monoclinic HfO2(-111) hydroxylated to 2.3 bridged and 2.3 terminal OH groups/nm², Hf atom (in C12H15HfO; bonded to O and 10 C, and to O of the surface) of the adsorbed product of the step O-Hf(MeCp)2(OMe)* + H2O → O-Hf(MeCp)2(OH)* + MeOH (earlier: Hf(MeCp)2Me(OMe) binds at O-H and loses Me as CH4), adsorbate coverage of 0.76 per nm²; HSE06 ΔSCF on r2SCAN+rVV10 geometries (remark: not checked against measurements; the product may have lower forms; less sure for a transition metal in a compound); core-level Hf 4f7/2 binding-energy shift (relative to Hf bonded to O and 11 C in gaseous Hf(MeCp)2Me(OMe)) 0.51 eV
α-cristobalite SiO2(101) slab with single (Q3) silanols at a coverage of 4.9 nm⁻², Hf atom (in H2HfI2N; bonded to N and 2 I, and to 2 O of the surface) of the adsorbed product of the step O-HfI3* + NH3 → O-HfI2(NH2)* + HI (earlier: HfI4 binds at O-H and loses I as HI), adsorbate coverage of 0.61 per nm²; PBEsol ΔSCF on r2SCAN+rVV10 geometries (remark: not checked against measurements; the product may have lower forms; less sure for a transition metal in a compound); hafnium 4f7/2 core-electron binding energy shift (ΔCEBE) from Hf bonded to 4 I in gaseous HfI4 -0.61 eV